Relaxed structures from a DFT study of the etch step (*O)3Si(OH) + HF(g) + HF(g) → (*O)3SiF + HF(g) + H2O(g) (HF replacing OH, with a second HF as the proton's relay) on α-cristobalite SiO2(101) with 4.9 single silanols per nm²

They can include metastable forms and reference structures, such as a clean host or a free molecule. Learned potentials proposed many of the starting structures, and made any amorphous part.

A slab (F2H18O64Si32), relaxed in r2SCAN+rVV10 with the first 40 atoms held:
116
Lattice="12.8567 0 0 -2.0524 12.6918 0 0 0 25" pbc="T T F"
H 7.08 2.814 6
H 3.353 5.987 6
H -0.375 9.16 6
H 8.755 12.333 6
H 1.73 0.184 6.474
H 10.859 3.357 6.474
H 7.132 6.53 6.474
H 3.405 9.703 6.474
O 5.86 1.102 7.332
O 2.133 4.275 7.332
O 11.262 7.448 7.332
O 7.535 10.621 7.332
Si 6.589 2.542 7.355
Si 2.862 5.715 7.355
Si -0.866 8.888 7.355
Si 8.264 12.061 7.355
Si 2.254 0.295 7.843
O 9.267 0.518 7.774
Si 11.383 3.467 7.843
O 5.539 3.691 7.774
Si 7.656 6.64 7.843
O 1.812 6.864 7.774
Si 3.929 9.813 7.843
O 10.941 10.037 7.774
O 0 2.816 7.898
O 9.129 5.989 7.898
O 5.402 9.162 7.898
O 1.675 12.335 7.898
Si 5.232 0.017 8.345
O 2.383 1.84 8.29
Si 1.505 3.19 8.345
O 11.512 5.013 8.29
Si 10.634 6.363 8.345
O 7.785 8.186 8.29
Si 6.907 9.536 8.345
O 4.058 11.358 8.29
O 7.806 2.577 8.414
O 4.078 5.75 8.414
O 0.351 8.923 8.414
O 9.481 12.096 8.414
Si 9.109 1.722 8.847
Si 10.778 11.239 8.847
O 10.408 2.679 8.862
Si 5.377 4.892 8.856
O 6.68 5.847 8.863
Si 1.647 8.064 8.85
O 2.953 9.016 8.866
O -0.773 12.189 8.865
O 1.551 3.84 9.817
O 10.639 7.02 9.822
O 6.916 10.154 9.832
O 5.283 0.612 9.85
O 8.946 1.148 10.347
O 1.412 7.483 10.338
O 10.549 10.666 10.338
O 5.191 4.315 10.354
O 0.169 2.112 11.208
O 9.232 5.322 11.223
Si 4.645 0.347 11.309
Si 0.912 3.549 11.263
Si 10.016 6.735 11.279
O 5.515 8.496 11.334
Si 6.296 9.908 11.297
O 1.804 11.628 11.278
O -0.139 4.717 11.623
O 3.633 1.557 11.651
O 8.986 7.91 11.704
O 5.292 11.123 11.65
Si -1.745 10.843 11.845
Si 9.474 1.369 11.861
Si 5.694 4.503 11.885
Si 1.943 7.632 11.859
O 3.418 6.999 11.984
O -0.288 10.174 11.965
O 10.94 0.741 12.089
O 7.171 3.882 12.083
O 9.579 2.929 12.253
O 5.81 6.061 12.286
O 2.077 9.185 12.294
O -1.592 12.397 12.254
Si 12.491 1.089 12.352
O 2.082 3.573 12.378
Si 8.706 4.284 12.358
O 11.2 6.737 12.376
Si 4.927 7.41 12.398
O 7.503 9.973 12.371
Si 1.23 10.561 12.359
O 5.794 0.343 12.462
O 8.427 0.595 12.818
Si 3.392 2.708 12.767
O 4.667 3.696 12.843
Si -0.358 5.855 12.757
O 0.928 6.832 12.832
Si 8.808 9.11 12.766
O 10.09 10.077 12.837
Si 5.128 12.273 12.775
O -0.155 1.785 13.81
O 8.871 4.978 13.821
O 1.338 11.235 13.83
O 5.08 7.963 13.904
H 0.74 1.735 14.172
O 3.018 2.017 14.193
H 9.764 4.989 14.19
O -0.722 5.154 14.178
H -0.382 4.266 14.336
H 4.414 8.536 14.31
O 8.532 8.534 14.281
O 5.024 11.594 14.268
H 3.426 1.169 14.398
H 8.315 7.599 14.37
H 1.877 10.741 14.467
H 5.853 11.229 14.649
H 4.035 10.632 14.73
F 3.413 9.919 15.019
H 7.528 9.556 15.053
F 7.016 10.267 15.442
